First-principles data

NaCdBr3 (sodium cadmium bromide) in R3c, #161 by r²SCAN+rVV10 -> volume 28.1 Å³ per atom
Na2TlAlTe4 (sodium thallium aluminum telluride) in I-42m, #121 by r2SCAN meta-GGA -> electronic permittivity 9.45
CsKF2 (cesium potassium fluoride) in Fm-3m, #225 by r²SCAN+rVV10 -> density 4.40 g/cm³, energy above competing phases 96 meV/atom, cohesive energy 3.72 eV/atom
La3Sn2Ge3 in Cmcm by r²SCAN+rVV10 (remark: the magnetic order is undecided) -> largest atomic moment 0.18 μB, magnetisation 0.03 T, size of the spin polarisation at Fermi level 7 %, lead of parallel spins over the best other order 0.0 meV per magnetic atom
KTiSbO5 in Cc by r2SCAN meta-GGA -> magnetic moment 0.00 μB per atom
KCl3 in P-3c1 by r²SCAN+rVV10 -> magnetic moment 0.00 μB per atom
AlOI in Pca21, #29 by r²SCAN+rVV10 -> calculated band gap 2.25 eV
LaInSiS4 in P21 by r2SCAN meta-GGA -> formation energy -1.36 eV per atom
KMgBi intermetallic in P4/nmm, #129 by r2SCAN meta-GGA -> density 4.50 g/cm³, energy above competing phases -148 meV/atom, cohesive energy 2.24 eV/atom
Tl2Pb2O3 (thallium lead oxide) in I213, #199 by r2SCAN meta-GGA -> mean mass of the heavier carrier 1.13 mₑ
KI3Cl2 in Cmcm, #63 by r²SCAN+rVV10 -> density 3.54 g/cm³, cohesive energy 2.16 eV/atom
CsLiZrSe3 (cesium lithium zirconium selenide) in Cmcm, #63 by r2SCAN meta-GGA -> magnetic moment 0.00 μB per atom
AgSc3S4 in Pm-3m by DFT (PBEsol) -> calculated band gap 0.00 eV
TiVN2 (titanium vanadium nitride) in P63/mmc, #194 by r2SCAN meta-GGA -> formation energy -1.52 eV per atom
Ba2UN2S2 in I4/mmm by r2SCAN meta-GGA -> volume 22.2 Å³ per atom
Pd2AgH2 (palladium silver hydride) in P-3m1, #164 by r2SCAN meta-GGA -> density 9.75 g/cm³, energy above competing phases 14 meV/atom, states at Fermi level 0.24 per eV per atom